First-principles data

* La4Pt3Ga [Pmm2]: r²SCAN colour CIELAB (L*) 72, colour CIELAB (a*) 1, colour CIELAB (b*) 1, colour CIELAB (C*) 2
* Ca2PdPt2 [Immm]: r²SCAN colour CIELAB (L*) 72, colour CIELAB (a*) 5, colour CIELAB (b*) -1, colour CIELAB (C*) 5
* Nb4NiRh4 [I4/mmm]: r²SCAN colour CIELAB (L*) 82, colour CIELAB (a*) -1, colour CIELAB (b*) -1, colour CIELAB (C*) 1
* La2Pt4SnSi3 [P-4m2]: r²SCAN colour CIELAB (L*) 73, colour CIELAB (a*) 3, colour CIELAB (b*) 0.00, colour CIELAB (C*) 3